At the r²SCAN+rVV10 level, Y₅PSe₅ (space group C2/m, monoclinic) shows an absorption of a small sphere in water (400 to 700 nm) of 5.9 μm²/μm³ and an absorption of a small sphere in water (700 to 1350 nm) of 23 μm²/μm³. According to r2SCAN, LaMgGa (space group P6̄2m, hexagonal) has an absorption of a small sphere in water (400 to 700 nm) of 15 μm²/μm³ and an absorption of a small sphere in water (700 to 1350 nm) of 3.3 μm²/μm³. According to r2SCAN, CaPd₅Sb₂ (space group Immm, orthorhombic) has an absorption of a small sphere in water (400 to 700 nm) of 25 μm²/μm³ and an absorption of a small sphere in water (700 to 1350 nm) of 6.4 μm²/μm³. According to r2SCAN, V5Ru2Rh (space group I4/mmm) has an absorption of a small sphere in water (400 to 700 nm) of 8.2 μm²/μm³ and an absorption of a small sphere in water (700 to 1350 nm) of 3.3 μm²/μm³.